Computed values

* wurtzite Al₀.₈₆Sc₀.₁₄N(0001) sandwiched between short-circuited Mo-terminated MoN(0001) electrodes, 8 cation planes thick, ordered alloy with zigzag chains of the rarer cation, NiAs-type MoN strained to fit the film, abrupt single-domain model: r²SCAN+rVV10 (remark: not checked against measurements) lower principal strain of the electrode to fit the film (positive if tensile) -2.2 %, higher principal strain of the electrode to fit the film (positive if tensile) -1.9 %
* shorted thin-film capacitor of wurtzite-structured Al₀.₇₅Y₀.₂₅N(0001) with Hf-terminated HfN(111) as top and bottom electrodes, 8 cation planes thick, ordered alloy with zigzag chains of the rarer cation, rock-salt HfN strained to fit the film, abrupt single-domain model: r²SCAN+rVV10 (remark: not checked against measurements) lower principal strain of the electrode to fit the film (positive if tensile) 0.8 %, higher principal strain of the electrode to fit the film (positive if tensile) 4.8 %
* Rh(111)/wz-Zn₀.₆₇Mg₀.₃₃O(0001)/Rh(111) heterostructure under short-circuit conditions, 8 cation planes thick, ordered alloy with zigzag chains of the rarer cation, fcc Rh strained to fit the film, abrupt single-domain model: r²SCAN+rVV10 (remark: not checked against measurements) lower principal strain of the electrode to fit the film (positive if tensile) 0.4 %, higher principal strain of the electrode to fit the film (positive if tensile) 0.4 %
* short-circuited Pd(111)/ZrO₂(111)/Pd(111) capacitor with the film in the ferroelectric Pca2_1 phase, 6 cation planes thick, fcc Pd strained to fit the film, abrupt single-domain model, polarization counted from cubic fluorite: r²SCAN+rVV10 (remark: not checked against measurements) lower principal strain of the electrode to fit the film (positive if tensile) -1.7 %, higher principal strain of the electrode to fit the film (positive if tensile) 0.9 %
* shorted capacitor of monoclinic (P21/c) ZrO2 (001) between Ni(001) electrodes, 8 cation planes thick, clamped to the polar phase's lattice, twofold axis a along the polar phase's long axis, fcc Ni strained to fit the film, abrupt single-domain model: r²SCAN+rVV10 (remark: not checked against measurements) lower principal strain of the electrode to fit the film (positive if tensile) -2.8 %, higher principal strain of the electrode to fit the film (positive if tensile) 1.3 %
* Ni(111)/wz-Al₀.₆₇Sc₀.₃₃N(0001)/Ni(111) heterostructure under short-circuit conditions, 8 cation planes thick, ordered alloy with zigzag chains of the rarer cation, fcc Ni strained to fit the film, abrupt single-domain model: r²SCAN+rVV10 (remark: not checked against measurements) lower principal strain of the electrode to fit the film (positive if tensile) -0.5 %, higher principal strain of the electrode to fit the film (positive if tensile) 0.0 %
* a shorted capacitor of tetragonal (P4mm) PbZr0.5Ti0.5O3 (001) between Ir-ended IrAl(001) electrodes, 17 cation planes thick, ending in (Zr,Ti)O2, ordered alloy, CsCl-type IrAl strained to fit the film, abrupt single-domain model: r²SCAN+rVV10 (remark: not checked against measurements) lower principal strain of the electrode to fit the film (positive if tensile) -5.7 %, higher principal strain of the electrode to fit the film (positive if tensile) -5.7 %